At the linear response in PBEsol level, ZrMo3Tc4 in No. 229 shows a λe-ph of 0.91. At the r²SCAN level, PdH in Pm-3m shows a crystal density of 9.16 g/cm3, a cohesive energy per atom of 3.21 eV/atom and a DOS at EF of 0.474 per eV per atom. As measured, PdH (Fm-3m) has a cohesive energy of 3.29 eV per atom. According to r2SCAN+rVV10, LiInSi2As4 in No. 7 has a V/N of 22.8 A^3/atom. According to r²SCAN, PdAs in No. 225 has a crystal density of 8.61 g/cm3, a ΔE vs. competing phases of 245 meV per atom, a cohesive energy per atom of 3.60 eV/atom and a DOS at EF of 0.52 per eV per atom. At the r²SCAN level, Li2Au3Sn in No. 164 shows a ρph(300 K) along the best-conducting direction (r2SCAN) of 16.91 micro-ohm cm, a resistivity anisotropy ρ_max/ρ_min (r2SCAN) of 1.05, a phonon contribution to the resistivity at 77 K (Ziman formula, r2SCAN meta-GGA) of 3.97 micro-ohm cm, a r2SCAN phonon-limited TCR at 300 K of 0.343 % per K, an electron transport lifetime τtr at 300 K (Drude model, r2SCAN) of 6.0 fs and an intraband plasma energy at the r2SCAN level of 6.82 eV. At the r2SCAN+rVV10 level, LiC8 in P-3m1 shows a ΔEf of 0.05 eV/atom. According to HSE06, K2S3 in No. 36 has a calculated Eg^dir of 2.41 eV. According to AMSET (r2SCAN's bands fitted to HSE06's, with spin-orbit coupling), CsCu3O2 in No. 164 (temperature: 300, bands: hse06, carriers: holes, doping: 19) has a p-type carrier mobility at 300 K computed with AMSET of 4 cm²/Vs, an AMSET hole mobility along the second-best axis at 300 K of 6 cm²/Vs, a Fröhlich scattering fraction for holes in the impurity-free crystal at 300 K of 98 %, an inverse hole lifetime due to polar phonons in the impurity-free crystal at 300 K of 364.2 per ps, an AMSET carrier mobility at a p-type doping level of 10¹⁹ cm⁻³ and T = 300 K of 10 cm²/Vs and a p-type conductivity at p = 10¹⁹ cm⁻³ and 300 K (AMSET) of 15 S/cm. At the r²SCAN level, Y2Po3O9 in No. 5 shows a clamped-ion dielectric permittivity ε(∞) of 5.29, a wavenumber of the lowest optical phonon at the Γ point of -34 cm-1 and a maximum phonon frequency ω_max at Γ (with NAC) of 730 cm-1. According to HSE06, Hg7Br4 in No. 12 has a calculated Eg^dir of 1.05 eV. At the r²SCAN level, TiNbS4 in P2/m shows a ΔEf of -1.33 eV/atom. At the r²SCAN level, NaHoIn6 in No. 225 shows a ΔEf of -0.34 eV/atom. According to PBEsol, for one domain at 0 K, BaSmO(BO3) in No. 187 has an unsigned longitudinal piezoelectric modulus d in the c direction of 0.0 pC/N. According to r2SCAN+rVV10, orthorhombic CoTe2 has a ΔEf of -0.19 eV/atom. As measured, it has a formation enthalpy of -19.5 kcal/mol (measured at 603-723 K, corrected to 298 K with estimated heat capacity change, emf cell). According to r²SCAN, DyWN2 in No. 12 has a crystal density of 12.99 g/cm3 and a DOS at EF of 0.053 per eV per atom. At the PBEsol, harmonic level, Pt2CuZn in P4/mmm (element: Zn) shows a lowest non-acoustic phonon frequency at Γ using the PBEsol functional (negative values denote imaginary modes) of 102 cm-1, a highest Γ-point phonon frequency without LO-TO splitting (PBEsol) of 225 cm-1, a lowest cell-doubling zone-boundary phonon frequency from PBEsol (imaginary frequencies given as negative) of 21 cm-1, a GGA-PBEsol frequency of the leading phonon instability (negative, 0 if absent) of 0 cm-1, a highest phonon frequency calculated with PBEsol of 235 cm-1 and a PBEsol mean phonon frequency ⟨ω⟩ of 143 cm-1. According to r²SCAN, a (113)-oriented surface of PrPd2Ag7 in No. 123 has a γ_surf of 1.08 J m⁻². At the PBEsol, quasi-harmonic to first order level, rock-salt LaSb in No. 225 shows a PBEsol coefficient of linear thermal expansion (CLTE) at 300 K, averaged over the three axes of 9.8 ppm/K, a linear thermal expansivity α averaged from 300 K to 1000 K using the PBEsol functional of 10.0 ppm/K and a GGA-PBEsol mean Grüneisen coefficient at 300 K of 1.38. At the the Bethe-Salpeter equation (on r2SCAN's bands) level, UO3 in No. 194 shows an Eb^BSE (lowest singlet exciton) of 0.253 eV, an E(first bright exciton) − E(S1) of 74 meV, a total oscillator strength f_tot of the first bright exciton of 5.82 per nm³, an oscillator strength of the first bright exciton along its strongest polarization direction of 8.7 per nm³ and an energy of the lowest singlet exciton relative to the lowest triplet of 5.7 meV. At the r²SCAN level, Li2BeH4 in No. 31 shows a magnetization M of 0.00 μ_B/atom. At the r2SCAN+D4 level, HfSe2 in R-3m shows a m*_DOS,e of 1.50 m_e, a smallest vertical gap to the next band up among states near the conduction band edge of 2.57 eV, an electron effective mass in the lightest direction of 0.35 m_e, an electron effective mass in the heaviest direction of 1.01 m_e, an interband spacing to the next-higher band at the electron band edge of 2.83 eV and a valence-band DOS effective mass of 0.99 m_e. According to r²SCAN, AuReO4 in No. 15 has a magnetization M of 0.00 μ_B/atom. At the r²SCAN level, LaRu2Ge2 in No. 139 shows a crystal density of 8.58 g/cm3, a ΔE vs. competing phases of -128 meV per atom and a DOS at EF of 0.38 per eV per atom. According to HSE06, InGa2Se3 in C2/m has a calculated E_gap of 1.91 eV.